Crystal, Space group, Method, Remark, Net magnetic moment [μB per atom]
tetragonal ZrMnGe2, P4/nmm, DFT-r2SCAN, doubtful, 0.61
tetragonal Sc8MnFeAl6, I4/mmm, mBEEF, -, 0.26